r2SCAN+rVV10 predicts that Fm-3m Au(110) on Immm Sr2PdO3(001) (remark: this method failed a lab check: work of separation) has an ideal work of separation of 1.12 J/m^2. r2SCAN+rVV10 with HSE06 band edges predicts that R-3m Ba3P2O8(0001) on Pm-3m BaSnO3(100) has a ΔEv (film relative to the substrate) of -0.253 eV and a ΔEc (film relative to the substrate) of 4.22 eV. r2SCAN+rVV10 gives Ta2Cu (space group I4/mcm) a work of adhesion Wad on MgO(001) (r2SCAN+rVV10) of 1.62 J/m^2. r2SCAN+rVV10 predicts that the Ba2ZrO4(001)/ScPdSb(100) interface has an ideal work of separation of 0.669 J/m^2, a minimum atom–atom distance between film and substrate of 2.20 angstrom and an interface dipole Δ of -1.90 eV. r2SCAN+rVV10 predicts that the TbZn(100)/ZrSiS(001) interface has an ideal work of separation of 2.30 J/m^2, a minimum atom–atom distance between film and substrate of 2.80 angstrom and a ΔΦ (film relative to the substrate) of -1.67 eV. r2SCAN+rVV10 predicts that the NaH(100)/Y2GeO5(10-1) interface has an ideal work of separation of 0.653 J/m^2, a minimum atom–atom distance between film and substrate of 2.25 angstrom and an interface dipole Δ of -1.27 eV. r2SCAN+rVV10 gives the Cu6Sn5(100)/Nb3Ge(110) interface an ideal work of separation of 3.57 J/m^2, a minimum atom–atom distance between film and substrate of 2.50 angstrom and a ΔΦ (film relative to the substrate) of 0.775 eV. r2SCAN+rVV10 predicts that the Pt(110)/YSF(0001) interface, lattice match 3 (remark: this method failed a lab check: work of separation) has an ideal work of separation of 0.434 J/m^2. r2SCAN+rVV10 predicts that the Li2O(111)/Ba3P2O8(0001) interface has an ideal work of separation of 0.528 J/m^2, a minimum atom–atom distance between film and substrate of 2.16 angstrom and an interface dipole Δ of 0.916 eV. r2SCAN+rVV10 gives the Nb(110)/orthorhombic SrZrO3(010) interface, lattice match 2 (remark: this method failed a lab check: work of separation) an ideal work of separation of 1.73 J/m^2. DFT (r2SCAN) predicts that Ti on CdSe(0001) has an areal energy density of the interface of -0.971 J/m^2. r2SCAN+rVV10 with HSE06 band edges predicts that Fm-3m Pt(100) on R-3m NaHoS2(10-14) (remark: this method failed a lab check: a barrier's change between two metals on one substrate; 4f levels left out) has an Ec − EF at the interface of 1.27 eV and an EF − Ev at the interface of 1.84 eV.